Calculated properties

Crystal; System; Theory; Remark; Result
the reaction Si2H6* → SiH3SiH2* + H* on Ni/Si-terminated NiSi(111) precovered with 1.9 dmap per nm²; 1.54 nm² cell, dmap: 1-dimethylamino-2-propoxide; harmonic transition-state theory on rev-vdW-DF2; "this method missed its lab check on clean surfaces' barriers; an adsorbed state may be short-lived; the layer has a lower arrangement that the search missed; the surface itself rearranges"; "log10(kf/s⁻¹) at 200 °C 12.8; log10(kf/s⁻¹) at 300 °C 12.8; log10(kf/s⁻¹) at 400 °C 12.9"
reaction Ru(C2H5)(Cp)* → Ru(C2H5)* + (Cp)* on Ru(10-11); -; harmonic transition-state theory on rev-vdW-DF2; "this method missed its lab check on barriers; an adsorbate's ring lies on the surface, and has nearly left its metal; the barrier may be too low, as DFT didn't follow the whole path"; "log10(kf/s⁻¹) at 200 °C 11.1; log10(kf/s⁻¹) at 300 °C 11.4; log10(kf/s⁻¹) at 400 °C 11.6"
the reaction Al(CH3)2ClI* + Cu* → Al(CH3)ClI* + Cu(CH3)* on Al/Cu-terminated θ-CuAl2(101); -; harmonic transition-state theory on optB88-vdW//rev-vdW-DF2; the same calculation in rev-vdW-DF2 missed its lab check on barriers; "log10(kf/s⁻¹) at 200 °C, per site at unit coverages -1.4; log10(kf/s⁻¹) at 300 °C, per site at unit coverages 0.9; log10(kf/s⁻¹) at 400 °C, per site at unit coverages 2.6; base-10 logarithm of the per-site reverse rate constant in s⁻¹ at 300 °C and unit coverages 1.0"
amorphous InGaZnO_x (In/Ga/Zn molar ratio 1/4/1); "In atom (with a share of the trapped electrons; neighbours O at 2.07, 2.19, 2.24 and 2.32 Å; nearest metal Ga at 2.61 Å; 3.93 Å from the defect) at interstitial H (charge -1; as a hydroxyl; nearest metals Ga at 2.3 Å, Ga at 2.4 Å, Ga at 2.6 Å, Ga at 2.7 Å and Ga at 2.8 Å)"; r²SCAN ΔSCF; "not checked against measurements; a learned potential made the glass; metals trap two of the electrons, and in HSE06 such forms are almost never as stable as charge +1; includes a lasting rearrangement of the glass; without the cell's charged background, about 0.2 eV higher per unit of positive charge"; In 3d BE shift vs. mean In BE of the defect-free film -0.58 eV